{"formula": "α-cristobalite SiO₂(101) surface with 4.9 single silanol groups per nm²", "case": "band of the O-H stretch of OH bonded to Hf (one mode per cell) at the reacting site after the step Hf-O-H* + Hf(NMe2)4 → Hf-O-Hf(NMe2)3* + HNMe2 (earlier: HfCl4 binds at O-H and loses Cl as HCl, then H2O replaces the grafted group's Cl with OH, releasing HCl (three times)), slab model with a cell area of 1.6 nm²", "xc": "rev-vdW-DF2", "remark": "the product may have lower forms", "mean length of the stretching bonds [Å]": 0.968}
{"formula": "amorphous InGaZnO4 with 6.9 OH per nm²", "case": "band of the Ga-O stretch of OH bonded to Ga (the lower in wavenumber of 2 such; one mode per cell) at the reacting site after the step O-ZrCl3* + H2O → O-ZrCl2(OH)* + HCl (earlier: ZrCl4 binds at O-H and loses Cl as HCl), 1.2 nm² cell", "xc": "r²SCAN+rVV10", "remark": "one small patch, and a learned potential made the glass; other bonds also changed, which the equation doesn't show; the product may have lower forms", "mean length of the stretching bonds [Å]": 1.816, "Cartesian force constant between the bond's two atoms (along the bond) [eV/Å²]": 17.2}
{"formula": "(0001) surface of β-Si₃N₄ bearing 6.0 NH₂ and 6.0 NH per square nanometer", "case": "band of the C-C stretch of CH3 bonded to C (mixed with the rock of CH3 bonded to C; the 2nd highest in wavenumber of 3 such; 2 modes per cell) at the reacting site after the step N-H* + Mo(NtBu)2(NMe2)2 → N-Mo(NtBu)2(NMe2)* + HNMe2, slab model with a cell area of 1.5 nm²", "xc": "r²SCAN+rVV10", "remark": "the product may have lower forms", "mean length of the stretching bonds [Å]": 1.534, "Cartesian force constant between the bond's two atoms (along the bond) [eV/Å²]": 15.8, "share of the named motion in the band [%]": 46}
{"formula": "OH-functionalized Si(111) surface with one group bonded to each top-layer Si", "case": "band of the Mo-Cl stretch of Cl bonded to Mo (mixed with the torsion of OH bonded to Si; skeletal bend at Mo bonded to Cl and three O; one mode per cell) at the reacting site after the step O-H* + MoO2Cl2 → O-MoO2Cl* + HCl, slab model with a cell area of 1.2 nm²", "xc": "PBEsol", "remark": "an idealized termination; the product may have lower forms", "mean length of the stretching bonds [Å]": 2.240}
{"formula": "Ir(111) (clean)", "case": "band of the Mo-O stretch of O bonded to Ir and Mo (one mode per cell) at the reacting site after the step MoOCl4 → MoOCl3* + Cl*, slab model with a cell area of 1.0 nm²", "xc": "PBEsol", "remark": "the product may have lower forms", "mean length of the stretching bonds [Å]": 1.772}
{"formula": "bare Ru(0001)", "case": "band of the antisymmetric Ru-C stretch of C bonded to two C and four Ru (mixed with the antisymmetric Ru-C stretch of CH bonded to two C and two Ru; one mode per cell) at the reacting site after the step RuCp2 → C10H9Ru* + H* (RuCp2 dissociates at a C-H bond of a ring), 1.0 nm² cell", "xc": "rev-vdW-DF2", "remark": "the product may have lower forms", "mean length of the stretching bonds [Å]": 2.215}
{"formula": "bare Mo(110)", "case": "band of the symmetric Mo-Cl stretch of Cl bonded to three Mo (mixed with the symmetric W-Cl stretch of Cl bonded to Mo and W; one mode per cell) at the reacting site after the step WCl5 → WCl4* + Cl*, 1.1 nm² cell", "xc": "PBEsol", "remark": "the product may have lower forms", "mean length of the stretching bonds [Å]": 2.464}
{"formula": "bare monoclinic HfO2(-111)", "case": "band of the antisymmetric Si-Cl stretch of Cl bonded to Si (one mode per cell) at the reacting site after the step SiCl4 → SiCl3* + Cl*, 1.3 nm² cell", "xc": "r²SCAN+rVV10", "remark": "the product may have lower forms", "mean length of the stretching bonds [Å]": 2.024, "Cartesian force constant between the bond's two atoms (along the bond) [eV/Å²]": 15.8}